Simulation summary

With r²SCAN, we obtain for orthorhombic Li6NiZn2Si3 (space group Imm2) a width of the hyperbolic range of photon energy of 0.00 eV, a chroma C* of 7, a lightness L* of 72, a redness a* of -6, a yellowness b* of -4 and a least plasma energy over polarisations of 3.68 eV.
Calculations on K2Ba2Pt (space group R3m) with r2SCAN+rVV10 yield a width of the hyperbolic range of photon energy of 0.00 eV, a chroma C* of 31, a lightness L* of 65, a redness a* of 10, a yellowness b* of 29 and a least plasma energy over polarisations of 2.03 eV.
With r2SCAN+rVV10, we obtain for TlHf2N3 (space group R-3m) a width of the hyperbolic range of photon energy of 0.05 eV, a chroma C* of 9, a lightness L* of 55, a redness a* of 1, a yellowness b* of -9 and a least plasma energy over polarisations of 1.66 eV.
Calculations on cubic LiMg2Bi (space group Fm-3m) with r²SCAN yield a width of the hyperbolic range of photon energy of 0.00 eV, a chroma C* of 14, a lightness L* of 86, a redness a* of -6, a yellowness b* of 13 and a least plasma energy over polarisations of 5.26 eV.
With r²SCAN, we obtain for cubic Nb8C7 (space group Fm-3m) a width of the hyperbolic range of photon energy of 0.00 eV, a chroma C* of 6, a lightness L* of 78, a redness a* of -2, a yellowness b* of 6 and a least plasma energy over polarisations of 4.77 eV.
Calculations on monoclinic AgO (silver(II) oxide) (space group C2/c) with r2SCAN+rVV10 yield a width of the hyperbolic range of photon energy of 0.48 eV, a chroma C* of 7, a lightness L* of 67, a redness a* of 2, a yellowness b* of -7 and a least plasma energy over polarisations of 1.90 eV.
Calculations on orthorhombic YCu2 (space group Imma) with r²SCAN yield a width of the hyperbolic range of photon energy of 0.00 eV, a chroma C* of 17, a lightness L* of 83, a redness a* of 7, a yellowness b* of 15 and a least plasma energy over polarisations of 3.78 eV.
Calculations on cubic Mg2RhAl (space group F-43m) with r²SCAN yield a width of the hyperbolic range of photon energy of 0.00 eV, a chroma C* of 13, a lightness L* of 67, a redness a* of 2, a yellowness b* of -12 and a least plasma energy over polarisations of 6.69 eV.
Calculations on ThMo2SiC (space group Cmcm) with r²SCAN yield a width of the hyperbolic range of photon energy of 0.00 eV, a chroma C* of 2, a lightness L* of 77, a redness a* of 2, a yellowness b* of 2 and a least plasma energy over polarisations of 2.25 eV.
With r2SCAN+rVV10, we obtain for trigonal Ta2SiNS4 (space group P-3m1) a width of the hyperbolic range of photon energy of 0.44 eV, a chroma C* of 6, a lightness L* of 60, a redness a* of 1, a yellowness b* of -6 and a share of sunlight that a flat surface absorbs of 63 %.
Calculations on C54 titanium digermanide (space group Fddd) with r²SCAN yield a width of the hyperbolic range of photon energy of 0.00 eV, a chroma C* of 3, a lightness L* of 77, a redness a* of 0.00, a yellowness b* of -3 and a least plasma energy over polarisations of 4.91 eV.
With r²SCAN, we obtain for cubic IrInSn (space group F-43m) a width of the hyperbolic range of photon energy of 0.00 eV, a chroma C* of 2, a lightness L* of 71, a redness a* of -1, a yellowness b* of 1 and a least plasma energy over polarisations of 7.02 eV.
Calculations on hexagonal SrAlSi (space group P-6m2) with r²SCAN yield a width of the hyperbolic range of photon energy of 0.15 eV, a chroma C* of 6, a lightness L* of 68, a redness a* of -6, a yellowness b* of -2 and a least plasma energy over polarisations of 3.18 eV.
Calculations on NaRuO2 (space group C2/m) with r²SCAN yield a width of the hyperbolic range of photon energy of 0.23 eV, a chroma C* of 15, a lightness L* of 44, a redness a* of 7, a yellowness b* of -14 and a share of sunlight that a flat surface absorbs of 74 %.
Calculations on tetragonal Pd5GaAs (space group P4/mmm) with r²SCAN yield a width of the hyperbolic range of photon energy of 0.00 eV, a chroma C* of 6, a lightness L* of 85, a redness a* of -1, a yellowness b* of 6 and a least plasma energy over polarisations of 2.97 eV.
Calculations on hexagonal LuCuAl (space group P-62m) with r²SCAN yield a width of the hyperbolic range of photon energy of 0.00 eV, a chroma C* of 1, a lightness L* of 78, a redness a* of 1, a yellowness b* of -1 and a least plasma energy over polarisations of 4.09 eV.